compound, symmetry, system, theory, remark, result, lab value
triclinic Sr2Ca9O11, "P-1, triclinic", -, r2SCAN meta-GGA, -, formation energy per atom -3.15 eV atom⁻¹, -
L1_2 Pd3Y at Y richness 0.75, -, -, "Our DFT code (PBE, five facets)", -, percentage of {100} facets 36.0 %; work function variability 236 meV; average surface stress τ_avg 0.795 N/m, -
"H in W (10 ppm vacancies, 475°C)", -, -, VASP (PBEsol), -, diffusion barrier 0.151 eV; binding energy at the trapping site 1.34 eV; log₁₀ of the apparent diffusion constant in m²·s⁻¹ -12.74; common logarithm of the apparent Sieverts' law solubility coefficient in mol/(m³ √Pa) -1.44, -
3R-AgRhO2, -, (0001) surface plane, band alignment in G0W0 (on r2SCAN's bands), -, ionization energy (G0W0) 6.82 eV; electron affinity χ of the lowest-energy surface from G_0W_0 5.35 eV, -
P center in AlN, -, -, VASP (PBE+U), -, defect energy level relative to the valence band maximum 0.5147 eV; activation energy for hole capture 0.0217 eV; DLTS signal peak temperature T_p 256 K; radiative electron-capture coefficient C_n 5.82 10⁻¹³ cm³/s, -
rhombohedral Ca2YNi2, "R-3, rhombohedral", -, r2SCAN meta-GGA, -, mass per unit volume 3.93 g/cm3; energy above the lowest-energy combination of other phases 91 meV atom⁻¹; cohesive energy E_c 3.65 eV atom⁻¹; DOS at the Fermi level 0.61 per eV per atom, -
trigonal ordered Ga0.5Al0.5As0.5P0.5, "P3m1, trigonal", -, HSE06 hybrid DFT, -, calculated E_g^dir 1.95 eV, -
cubic ThO2, "Fm-3m, cubic", -, r2SCAN meta-GGA, -, calculated E_g 4.91 eV, band gap 5.5 eV (approximate)
As center in Al4Ga32N36, -, -, "HSE06 with charge correction, and PBE+U band edges corrected to HSE06", -, defect energy level relative to the valence band maximum 0.6096 eV; E_PL 2.58 eV, -
cubic Hf4Ni5Sn4, "P-43m, cubic", -, r2SCAN meta-GGA, -, atomic volume 17.6 A^3/atom, -
Rh6SiAsP, I4mm, (001) surface, PET-MAD, -, non-dissociative N2 adsorption energy for structures optimised and evaluated with a machine-learning interatomic potential -0.73 eV, -
Ti4Sn2C3, R-3m, -, r2SCAN meta-GGA, -, mass per unit volume 6.16 g/cm3; energy above the lowest-energy combination of other phases 49 meV atom⁻¹; cohesive energy E_c 6.11 eV atom⁻¹; DOS at the Fermi level 0.19 per eV per atom, -
LiPt, P-6m2, (0001) surface, GGA-PBE, -, γ_surf 1.16 J m⁻², -
"Si: the Si(001) surface with 2 Ge and 3 H added, structure aca6f6", -, -, our DFT code (PBEsol), -, energy change from the start -0.15 eV, -
10^20.7 cm⁻³ Nb-doped MoSe2 from growth at 900 °C and anion share 0.8, -, -, VASP (PBEsol), an upper limit, log10(compensating charge concentration [cm^-3]) 12, -
antifluorite Na2S, "Fm-3m, cubic", -, r2SCAN meta-GGA, -, shear elastic modulus 20 GPa; Young's modulus E 49 GPa, -